Simulation summary

Compound & Space group & Case & Method & Remark & Result \\
\hline
PdTaNbS4Se2 & Cm & - & HISS & - & electronic density of states near the Fermi level (within about 0.4 eV) 0.092 states/eV per atom \\
Al2NP & P-4m2 & uniaxial [100] strain of -2.4% & GGA-PBEsol & doubtful & electron-phonon coupling constant λ 0.279 \\